Computed values

transition-state theory on optB88-vdW//r²SCAN+rVV10 gives the reaction [C4H9S]* + TiBr4 → Br* + [C4H9S]TiBr3 at a full inhibitor layer of butanethiol (bound by BuSH → C4H9S* + ½ H2; 5.6 per nm²) on pristine TiN(100) (1.78 nm² cell, gas at 10 Pa) (remark: not checked against measurements; a higher saddle may lie on the way; from a constrained structure, not a true saddle; other bonds change too; the reference layer relaxed to a lower form; the top may be a constrained point on the way into the layer; with estimated vibrations) a log10 of the net rate per site in s⁻¹ at 250 °C, ignoring competing reactions of -25.8, a log10 of the net rate per site in s⁻¹ at 400 °C, ignoring competing reactions of -20.3 and a log10 of the net rate per site in s⁻¹ at 550 °C, ignoring competing reactions of -16.8.
transition-state theory on r²SCAN+rVV10 gives dimethylbis(methylcyclopentadienyl)hafnium adsorbed on a full inhibitor layer of acetylacetone (enol) (bound by Hacac + OH* → C5H7O2* + H2O; 3.3 per nm²), less one molecule per cell, on a-HfO2 with an OH site density of 6.7 sites/nm² (1.19 nm² cell, gas at 10 Pa) (remark: not checked against measurements; one patch of a glass that a learned potential made; with estimated vibrations) a common logarithm of the fraction of sites occupied by the intact molecule at equilibrium at 250 °C, disregarding reactions of -8.7.
transition-state theory on rev-vdW-DF2//r²SCAN+rVV10 predicts that the reaction [C8H17O3P]H* + MoCl5 → [C8H17O3P]MoCl4* + HCl at a full inhibitor layer of octylphosphonic acid (bound by OctPO3H2 + OH* → PC8H18O3* + H2O; 4.1 per nm²) on a-SiO2 with an OH site density of 4.1 sites/nm² (1.45 nm² cell, gas at 10 Pa) (remark: not checked against measurements; a higher saddle may lie on the way; no saddle was found; one patch of a glass that a learned potential made; the products lie above the transition state; the slab has a lower form; with estimated vibrations) has a log10 of the net rate per site in s⁻¹ at 250 °C, ignoring competing reactions of -11.7, a log10 of the net rate per site in s⁻¹ at 400 °C, ignoring competing reactions of -9.1 and a log10 of the net rate per site in s⁻¹ at 550 °C, ignoring competing reactions of -7.5.